DFT results

- tetragonal BaTiO3 (P4mm), interstitial N: r2SCAN (remark: the perfect host is probably unstable at 0 K) Bader charge of the N atom in charge state +3 0.44 e, Bader charge of the N atom in charge state +2 0.14 e, Bader charge of the N atom in charge state 0 -0.49 e, Bader charge of the N atom in charge state -1 -0.77 e